Within scalar-relativistic Hartree-Fock, an isolated pair of neutral Hf and Hg atoms (lowest electronic state found, head-on collision, by centre-of-mass energy) (remark: not checked against measurements) is found to have a r_min(E = 1000 eV) of 0.772 Å and a r_min(E = 3000 eV) of 0.585 Å. an isolated neutral Al–Ru atom pair (lowest state identified, atoms colliding head-on, vs. initial relative kinetic energy) was studied in scalar-relativistic CCSD(T) (remark: not checked against measurements), where its r_min(E = 10 eV) equals 1.454 Å, its r_min(E = 30 eV) equals 1.244 Å, its r_min(E = 100 eV) equals 0.989 Å, its r_min(E = 1000 eV) equals 0.515 Å and its r_min(E = 3000 eV) equals 0.3451 Å. an isolated pair of neutral Os and Hg atoms (lowest electronic state found, head-on collision, by centre-of-mass energy) was studied in scalar-relativistic Hartree-Fock (remark: not checked against measurements; lacks spin-orbit coupling, which matters here), where its r_min(E = 1 eV) equals 2.573 Å, its r_min(E = 3 eV) equals 2.207 Å, its r_min(E = 10 eV) equals 1.896 Å, its r_min(E = 30 eV) equals 1.607 Å and its r_min(E = 100 eV) equals 1.286 Å. an isolated pair of neutral La and Pb atoms (lowest electronic state found, head-on collision, by centre-of-mass energy) was studied in scalar-relativistic MP2 (remark: not checked against measurements; less sure, as one determinant describes the pair poorly), where its r_min(E = 1000 eV) equals 0.793 Å.